Computed values

r2SCAN meta-GGA run on Au-Cu compound Au₅Cu₄ (I4/mmm), (0 0 1) surface, 7.3 Å thick film (remark: doubtful: the k-mesh, or the interpolation on it, may be too coarse) finished: work function = 4.7 eV
r2SCAN+SOC run on Ga₃PAsSb (Cmc2₁) finished: hole mass (harmonic mean over directions) = 0.133 m_e
DFT-LDA run on BeZnGe2As4 (I-4) finished: mean electron effective mass = 0.20 electron masses
HSE06 hybrid DFT run on rock-salt MgSe (Fm3̄m) finished: lattice constant a = 5.456 Å [experiment: a = 5.46 Å (rock salt, 300 K, X-ray diffraction)]